DFT results

| compound | symmetry | method | density of electronic states g(E) within roughly 0.4 eV on either side of the Fermi level [states/eV per atom] |
|---|---|---|---|
| Sr4SbTe3 | Pm-3m | BEEF-vdW | 0.565 |